Calculated properties

[ωB97M-V/SMD//B3LYP-D4 with no outer waters] [Te(C4H3O6)(OH)4]⁻ anion in water, octahedral, singlet, ligand bound by 2 alcohol O, protonated at carboxyl O; ligand, in any protonation state: L-tartrate: lowest Wiberg bond order from Te to the ligand's alcohol O = 0.54, highest Wiberg bond order from Te to the ligand's alcohol O = 0.55, smallest Te–O(hydroxide) Wiberg bond index (WBI) = 0.55, largest Te–O(hydroxo) Wiberg bond index = 0.67